Simulation summary

1. LaMg5Cu2 [Immm]: DFT-r2SCAN absorption of a small sphere in water (400 to 700 nm) 22 μm²/μm³, absorption of a small sphere in water (700 to 1350 nm) 3.9 μm²/μm³
2. Ti4CuGa5 [P4/m, No. 83]: DFT-r2SCAN elastic constant (C11) 209 GPa, elastic constant (C12) 80.6 GPa, elastic constant (C13) 93.9 GPa, elastic constant (C33) 189 GPa, elastic constant (C44) 95.0 GPa, elastic constant (C66) 64.9 GPa
3. CoMnP4O12 [C2/c, No. 15]: r2SCAN+U electrons per atom (filled shells, O 2p) 5.0, band centre from the valence band top (filled shells, O 2p) -4.26 eV
4. CdIn6Br8 [R-3]: DFT-HSE06 computed least direct gap 2.90 eV, computed band gap with spin-orbit coupling 2.78 eV